When a Ga atom (with a share of the trapped electrons; neighbours O at 1.84, 1.88 and 1.96 Å; nearest metal Zn at 2.66 Å; 1.52 Å from the defect) at an O vacancy (charge 0; the missing O was bonded to 1 In, 1 Ga and 2 Zn; nearest metals Ga at 1.5 Å, Zn at 1.7 Å, In at 2.3 Å, Zn at 2.6 Å and Zn at 3.3 Å) in amorphous InGaZnO4 is calculated with DFT (r2SCAN) (remark: a learned potential made the glass), the change in s-orbital occupation in the atomic sphere relative to the same atom in the defect-free structure is 0.08.